YPO4, (100) film, about 10 Å thick, with Se for the outermost O
functional: GGA-PBEsol
average distance from each atom to its closest neighbor: 1.743 Å
separation of the outermost nuclei along the surface normal: 10.81 Å
nearest-neighbour distance from a substitution site to the rest of the slab: 2.141 Å

CrO2, (001) film, about 7 Å thick, with S for the outermost O
functional: r²SCAN+rVV10
theoretical electronic band gap: 0.00 eV

B1 indium monoarsenide(001) surface, 14.1 Å film
functional: rSCAN
vacuum work function: 4.72 eV
lab value: InAs (phase not stated): work function = 4.5 eV (2e+17 carriers per cm³, 4 K, electron field emission)

PdAu2Cu5 (space group P4/mmm, tetragonal)
functional: GGA-PBE
elastic stiffness c33: 168.8 GPa
elastic stiffness c44: 70.51 GPa
Poisson's ratio from the Hill-averaged bulk and shear moduli: 0.352

Ti2CN(110) surface (space group P4/mmm, tetragonal), 10.6 Å film
functional: GGA-PBE
remark: doubtful: it includes the strain energy of another functional's geometry
surface energy: 1.36 J m⁻²

Hf4CN(010) surface (space group Cmmm, orthorhombic), 11.4 Å film
functional: r²SCAN+rVV10
vacuum work function: 3.60 eV

ordered In0.5Ga0.5As (space group Pmn2_1, orthorhombic)
functional: GGA-PBEsol
atomic volume: 25.4 Å3/atom

Ti3Nb2N5 (space group I4/mmm, tetragonal), N-site P (P_{N}) (next to 6 Ti), 10% P
functional: LDA
average DOS within approximately ±0.4 eV of the Fermi level: 0.445 states/eV per atom

Au (gold), (110) thin film, about 13 Å thick, with Ag for the outermost Au
functional: GGA-PBEsol
average DOS within approximately ±0.2 eV of the Fermi level: 0.276 states/eV per atom

NaBaPdH3 (space group P6_3/mmc, hexagonal), Na-site Ca (Ca_{Na}), 1 in 6
functional: revPBE
remark: doubtful: it includes the strain energy of another functional's geometry
substitution energy E_sub: -0.01 eV

Mo2SSe3 (space group Imm2)
functional: HSE
theoretical maximum gap around the Fermi energy: 1.207 eV
theoretical electronic gap between occupied and empty levels: 1.207 eV

2H ε-gallium monoselenide, isolated sheet, 4 layers
functional: HSE06@PBE
electron affinity χ: 3.77 eV
lab value: GaSe (phase not stated): electron affinity = 3.35 eV